First-principles data

| compound | space group | case | method | remark | E_f [eV] |
|---|---|---|---|---|---|
| InGaN2 | No. 156 | neutral point defect v(In) (site 2 of 2), relative to the pure elements, supercell of 32 atoms | PET-OMat-S (machine-learned potential) | - | 5.53 |
| SrCu2Sb2 | P4/nmm | neutral Sb vacancy (5-fold site), 30-atom cell, from the pure elements | optB88-vdW | doubtful: it includes the strain energy of another functional's geometry | 1.59 |
| W3MoSe8 | No. 25 | neutral point defect v(W) (site 1 of 3), relative to the pure elements, supercell of 24 atoms | vdW-DF-C09 | doubtful: it includes the strain energy of another functional's geometry | 4.67 |
| TaMoS2Se2 | No. 187 | neutral point defect Ta(Se), -3% biaxial strain in the (0001) plane of the ordered structure, 24-atom supercell, referenced to the pure elements | PBE+D3(BJ) | - | 2.01 |
| CaMgAsBr | Pmm2 | neutral As vacancy, 32-atom cell, from the pure elements | DFT-PBE | - | 2.89 |
| Mo2S2SeTe | P3m1 | neutral Te vacancy, 24-atom cell, from the pure elements | DFT (LDA) | doubtful: it includes the strain energy of another functional's geometry | 2.12 |
| TaAsO5 | No. 62 | neutral point defect v(O) (site 1 of 4), relative to the pure elements, supercell of 28 atoms | SevenNet-0 (machine-learned potential) | - | 2.35 |
| Co2ZrSi2 | Fmmm | neutral Si vacancy, under -1% of biaxial strain in the (110) plane (on the ordered crystal's own axes), 25-atom cell, from the pure elements | PET-OMat-S (machine-learned potential) | - | 3.21 |
| HfZr2CN2 | No. 156 | neutral point defect H(i), relative to the pure elements, supercell of 24 atoms | PET-OMAD-S (machine-learned potential) | - | 1.15 |
| C15 ZrMo2 | - | neutral point defect Mo(Zr), Zr-rich environment, 24 atoms per supercell | DFT-r2SCAN | - | 1.92 |
| TaSe2 | No. 194 | neutral point defect v(Ta), Se-rich environment, 24 atoms per supercell | PBE+D3(BJ) | - | 1.66 |
| cubic Laves phase HfZn2 | - | neutral point defect O(i), Zn-rich environment, 24 atoms per supercell | DFT-PBEsol | - | -3.11 |